Simulation summary

We ran VASP (RPBE) on Pt/Re(0001) under −2% strain at 285 °C and found that its mean d-band energy is -2.68 eV, its minimum site-exchange energy with the second layer is 0.04 eV, its adsorption energy of CO is -0.873 eV and its M–CO stretching frequency of atop CO is 428 cm^-1.